DFT results

[ωB97X-D3(BJ)] gaseous Be(OH)2⁺, doublet, cation of: dihydroxoberyllium: zero-point vibrational energy (ZPVE) = 0.679 eV, lowest harmonic frequency = 137 cm-1, highest harmonic vibrational frequency = 3995 cm-1
[ωB97X-D3(BJ)] gaseous ZrS2, name: zirconium disulfide: zero-point vibrational energy (ZPVE) = 0.079 eV
[ωB97X-D3(BJ)] gaseous dmae⁺, singlet, rearranged, cation of: 2-dimethylaminoethoxyl radical: zero-point vibrational energy (ZPVE) = 3.963 eV
[ωB97X-D3(BJ)] gaseous AsHBr2⁺, doublet, cation of: dibromoarsine: zero-point vibrational energy (ZPVE) = 0.271 eV